Calculated properties

1. iron trigallide (FeGa3) [P42/mnm], S(Ga) defect (3-fold site), on 1 of 24 sublattice sites: PET-OMat-S (machine-learned potential) substitution energy 0.60 eV